DFT results

## NaAuSnSe2 [P2/c]
r2SCAN results
atomic volume: 27.5 Å3/atom

## ZnAgCu [I4mm]
r2SCAN results
atomic volume: 14.1 Å3/atom